Simulation summary

Crystal, Space group, Case, Theory, Remark, ⁹¹Zr quadrupole coupling constant C_Q [MHz]
monoclinic ZrO2, P21/c, "Ca on Zr's site next to Ta on Zr's site, charge -2, spin 1/2, about C1 symmetry, nucleus: Zr with 7 O at 2.07 to 2.27 Å, 3.46 Å from the atom with the most spin", PBEsol on HSE06 geometries, not checked against measurements, -20.5